Calculated properties

Task: estimate the DFT (PBEsol) result for the band of the antisymmetric Si-C stretch of C bonded to four Si (mixed with the bend of SiH bonded to C and two Si; skeletal bend at C bonded to four Si; one mode per cell) at the reacting site after the step SiH2Cl2(g) → SiHCl2* + H* (at the two atoms of one dimer (bare Si and bare C)) on silicon (001) (clean, 2x1 reconstruction) (A_cell = 2.4 nm²) (remark: not checked against measurements; the product may have lower forms; less sure, as it couples to atoms that were held; rough, from few k-points).
Answer: infrared intensity (per cell, summed over both in-plane directions) 1000 km/mol

Task: estimate the HSE06 hybrid DFT result for Ru on Al's site in wurtzite AlN (space group P63mc) (charge +2, spin 1/2, about Cs symmetry, nucleus: Al with 4 N at 1.85 to 2.01 Å, 3.03 Å from the atom with the most spin).
Answer: quadrupole coupling eQVzz/h of ²⁷Al 13.0 MHz, field-gradient asymmetry η 0.28, net spin on the atom (in its Voronoi cell) 0.012 electrons, net s spin on the atom (in its PAW sphere) 0.002 electrons, net p spin on the atom (in its PAW sphere) 0.006 electrons and net d spin on the atom (in its PAW sphere) 0.003 electrons

Task: estimate the r2SCAN meta-GGA result for Re substituting for Ga in luzonite-type Ga3AlAs4 (ordered alloy).
Answer: distance from the Re atom to its nearest neighbour, As (charge +2) 2.41 Å, displacement of the Re atom from the lattice site (charge +2) 0.02 Å, distance from the Re atom to its nearest neighbour, As (charge +1) 2.42 Å, displacement of the Re atom from the lattice site (charge +1) 0.01 Å, distance from the Re atom to its nearest neighbour, As (charge 0) 2.41 Å and displacement of the Re atom from the lattice site (charge 0) 0.01 Å

Q: What does LAK on r2SCAN geometries give for Cl-doped ZnSe (F-43m, 6.25% of Se sites substituted, 1.4×10²¹ cm⁻³) (neutral dopants on a regular lattice, r2SCAN cell of the dopant-free crystal, SOC off) (remark: not checked against measurements)?
A: The number of free electrons per dopant is 1.

Task: estimate the BEEF-vdW on rescaled rev-vdW-DF2 geometries result for Sc-terminated ScSi(010) with one Sc atom in the surface plane replaced by Hf (in the c < a < b setting) (remark: the same calculation in rev-vdW-DF2 missed its lab check on pure metals; run without spin, though it may be magnetic).
Answer: substitution energy (Hf taken from solid Hf, Sc returned to solid Sc) 0.88 eV

Q: What does PBEsol ΔSCF on r2SCAN+rVV10 geometries give for a Mg atom (bonded to 6 C, and to O of the surface) of intact adsorbed MgCp2 on surface of dried amorphous SiO2, with exposed Si atoms under strain and 1.4 free OH per square nanometre (coverage 0.69 × 10¹⁴ cm⁻²) (remark: not checked against measurements; one small patch, and a learned potential made the glass; the surface is metastable, as it has a lower form; partly dissociated, with a bond stretched by over 18%; at best metastable, as a reacted form is lower)?
A: The core-level Mg 2p3/2 binding-energy shift (relative to Mg bonded to 10 C in gaseous MgCp2) is 0.57 eV.

Q: What does r2SCAN meta-GGA give for a Zn atom (bonded to 5 O; 2.79 Å from the defect) at interstitial H (charge +1; as a hydroxyl; nearest metals Zn at 2.3 Å, Zn at 2.4 Å, Zn at 2.6 Å, Zn at 2.7 Å and Zn at 2.8 Å) in a-InZnO (In:Zn = 1:5) (remark: such values missed their lab check; a learned potential made the glass; includes a lasting rearrangement of the glass)?
A: The quadrupole coupling C_Q of ⁶⁷Zn is 9.0 MHz and the field-gradient asymmetry η is 0.86.

Q: What does PBEsol on HSE06 geometries give for W substituting for Hf complexed with an O self-interstitial in baddeleyite-type hafnium(IV) oxide (charge -1, spin 1/2, about C1 symmetry, nucleus: Hf with 7 O at 2.03 to 2.32 Å, 3.4 Å from the atom with the most spin, mean of 2 alike)?
A: The net spin on the atom (in its Voronoi cell) is 0.003 electrons.

Q: What does LAK on r2SCAN geometries give for a Ga atom (bonded to 4 O; 3.68 Å from the defect) at an O vacancy (charge +2; the missing O was bonded to 1 In and 2 Ga; nearest metals Ga at 2.4 Å, Ga at 2.6 Å, In at 2.6 Å, In at 3.0 Å and Ga at 3.1 Å) in a-InGaO (In:Ga = 1:5) (remark: such values missed their lab check; a learned potential made the glass; includes a lasting rearrangement of the glass; the sign means little, as η is near 1)?
A: The quadrupole coupling C_Q of ⁷¹Ga is -28.0 MHz.

Q: What does r2SCAN ΔSCF give for F substituting for O complexed with Y substituting for Hf in HfZrO4 (hafnium zirconate) (space group Pc) (polar orthorhombic phase, Hf and Zr in alternate (001) planes, charge 0, on the O site with 2 Hf at 2.04 to 2.13 Å and 1 Zr at 2.17 Å, atom: F with 1 Y at 2.20 Å, 1 Hf at 2.22 Å, 1 Zr at 2.22 Å and 6 O at 2.41 to 2.77 Å, part of the defect) (remark: such values missed their lab check, which had only other elements)?
A: The core-level F 1s binding-energy shift (relative to F on O's site at charge +1) is -0.16 eV, the initial-state part of the F 1s shift (relative to F on O's site at charge +1) is -0.25 eV and the final-state (screening) part of the F 1s shift (relative to F on O's site at charge +1) is 0.09 eV.

Q: What does LAK ΔSCF on r2SCAN geometries give for a hydroxyl's O at an O vacancy holding two H (charge +2) in a-InGaO (In:Ga = 2:1) (remark: a learned potential made the glass; without the cell's charged background, about 0.2 eV higher per unit of positive charge; some sites include a lasting rearrangement of the glass)?
A: The core-level O 1s binding-energy shift (relative to its element's mean in the defect-free film, mean over 8 sites) is 1.69 eV, the core-level O 1s binding-energy shift (relative to its element's mean in the defect-free film, lowest of 8 sites) is 1.19 eV and the core-level O 1s binding-energy shift (relative to its element's mean in the defect-free film, highest of 8 sites) is 2.42 eV.

Task: estimate the r2SCAN meta-GGA result for Ta substituting for Al in OsAl (space group Pm-3m) (remark: not checked against measurements).
Answer: solution energy (against bulk Ta and bulk Al) -0.78 eV

Q: What does TASK on r2SCAN geometries give for vanadium-doped SiGe (F-43m) with a dopant concentration of 7.3×10²⁰ atoms/cm³ (3.12% of the silicon replaced) (ordered alloy, neutral dopants in a periodic supercell, undoped r2SCAN lattice parameters, without SOC) (remark: not checked against measurements)?
A: The number of free holes per dopant is 1.

Task: estimate the PW6B95-D3(BJ)//ωB97X-D3(BJ) result for the gas-phase proton-transfer ligand exchange between VOCl3 and CH3CH(CH3)OH forming VO(CH3CH(CH3)O)Cl2 + HCl (remark: the same calculation in ωB97M-V missed its lab check on activation energies).
Answer: activation enthalpy at 298 K (from separated reactants, singlet path) 29.6 kJ/mol

Task: estimate the harmonic transition-state theory on RPBE//rev-vdW-DF2 result for H* + MoBr2* → HBr* + MoBr* on Si-terminated Mo5Si3(110) (remark: no saddle, and the path may rise further).
Answer: log10 of the forward rate constant in s⁻¹ (200 °C, per site at unit coverages) -8.6, log10 of the forward rate constant in s⁻¹ (300 °C, per site at unit coverages) -4.5, log10 of the forward rate constant in s⁻¹ (400 °C, per site at unit coverages) -1.6 and log10 of the backward rate constant in s⁻¹ (300 °C, per site at unit coverages) 13.1

Task: estimate the PBE0-D3(BJ)//ωB97X-D3(BJ) result for the reactant complex of the gas-phase abstraction Cu(acac)2 + O → Cu(CH3C(O)CHC(CH2)O)(acac) + OH (quartet; acac: acetylacetonate) (remark: not checked against measurements).
Answer: enthalpy at 298 K relative to the separated reactants -10.0 kJ/mol

Q: What does r2SCAN+rVV10 give for the reaction O-H* + AlMe2Cl → O-AlMe2* + HCl (first ligand exchange) on hydroxylated α-Al2O3(0001) (15.3 bridging OH nm⁻²) (lateral cell size 1.37 nm²) (remark: not checked against measurements)?
A: The adsorption energy before reaction (negative if bound) is -2.05 eV, the reaction energy (from the separated reactants to the separated products) is -0.36 eV, the reaction energy (from the separated reactants to the separated products, at the best site found) is -0.67 eV, the reaction energy (from the separated reactants to the adsorbed products, before desorption) is -0.96 eV and the desorption energy of the gaseous product is 0.60 eV.

Task: estimate the ωB97M-V/SMD//B3LYP-D4 result for the second transition state in the aqueous cleavage of the Si-O bond of Si(C6H5)(OH)2-OSiH3 (a cluster model of a low-k film or a silane's monolayer) by acid hydrolysis with H3O⁺ (3 further explicit waters, etchant at 1 mol/L, associative path; at this point: Si-O breaks and H transfer).
Answer: Si-O Wiberg bond order (bond to the leaving group) 0.28, intrinsic atomic orbital charge on the central Si 1.79 e and intrinsic atomic orbital charge on the leaving O -0.85 e

Task: estimate the ωB97M-V//ωB97X-D3(BJ) result for the reactant adduct in the vapor-phase protolysis step SiF(OCH3)3 + HF → SiF2(OCH3)2 + CH3OH (in the singlet electronic state) (remark: not checked against measurements).
Answer: enthalpy at 298 K relative to the separated reactants -33.4 kJ/mol

Q: What does HSE06 hybrid DFT give for V_O near the a-Y2O3/a-SiO2 interface (5.3 Å from interface 1 in a-Y2O3, coordinated by 3 Y) (remark: one site in one model)?
A: The net spin moment (charge state 0) is 0.00 μB and the shortest distance across the vacancy, Y-Y (charge state 0) is 3.53 Å.

Q: What does HSE06 on r2SCAN geometries give for an O atom (bonded to 1 In, 1 Ga and 2 Zn; to 1 Ga and 2 Zn without the defect; 3.06 Å from the defect) at an O vacancy holding one H (charge +1; as H on metal; the missing O was bonded to 1 In, 1 Ga and 2 Zn; nearest metals Ga at 1.9 Å, Zn at 2.3 Å, In at 2.5 Å, Zn at 2.6 Å and Ga at 3.2 Å) in a-In–Ga–Zn–O with cation ratio In:Ga:Zn = 3:2:1 (remark: such values missed their lab check; a learned potential made the glass; includes a lasting rearrangement of the glass)?
A: The quadrupole coupling C_Q of ¹⁷O is 3.90 MHz.

Q: What does LAK + Landauer transport give for NiAl (CsCl-type) Σ7(321)[-111] STGB with Ti substituted for Ni (solute coverage 3.26 atoms/nm²) (remark: the same calculation in r2SCAN missed its lab check on pure metals' clean boundaries; may not be converged)?
A: The specific resistance added to the clean boundary's is 0.289 fΩ m², the specific resistance is 1.08 fΩ m², the mean electron reflection probability is 53.0 % and the Landauer conductance per area is 0.4904 ×10¹⁵ S/m².

Task: estimate the r2SCAN meta-GGA result for RuO2 (ruthenia) (space group P42/mnm) (rutile-type structure, shear on (010) along [001], other stresses relaxed) (remark: run without spin, though a magnetic state lies lower at the highest stress).
Answer: volume change (at 21% shear strain) 0.3 % and volume change (at 24.5% shear strain) 0.6 %

Task: estimate the harmonic transition-state theory on rev-vdW-DF2 result for HCOOH* → HCO* + OH* on PF3-precovered Ir(111) (2.9 PF3/nm²) (lateral cell area: 1.03 nm²) (remark: this method missed its lab check on clean surfaces' barriers; any barrier to entering the layer is left out).
Answer: log10 of the reaction probability per collision from the gas (300 °C, if the layer doesn't block it) -2.3